First-principles data

compound, space group, functional, E_form [eV atom⁻¹]
CaLa2Au8, C2/m, r2SCAN, -0.74
CuAgF₃, "P6₃/mmc, no. 194", r²SCAN+U, -1.55
Ba2PuHfO6, R-3, r2SCAN, -3.47
ordered Mg₂.₅Zn₀.₅Rh₂, "P4/mmm, no. 123", r2SCAN, -0.42
Mg₂PoSe, "I4̄2d, no. 122", r²SCAN+rVV10, -1.07
Co₈MnSc₃, "R3m, no. 160", r2SCAN, -0.25
Rb3GeS3, C2/m, r²SCAN+rVV10, -1.23
MgTaPd14, P4/mmm, r2SCAN, -0.28
ruthenium monoboride (RuB), "I4₁md, no. 109", r2SCAN, -0.28
Cs₆SI₄, "R3̄c, no. 167", r²SCAN+rVV10, -1.62
RuCs₃F₆, "C2/m, no. 12", r2SCAN, -2.61
SnAgCaSr, "F4̄3m, no. 216", r2SCAN, -0.54
C₁₄H₁₃NO₄S, "P1̄, no. 2", r²SCAN+rVV10, -0.26
Ga₂TeS₂, "Cc, no. 9", r²SCAN+rVV10, -0.64
AlTiSc, "P6₃/mmc, no. 194", r2SCAN, -0.30
NbRbCsCl₆, "P3̄1c, no. 163", r²SCAN+rVV10, -1.93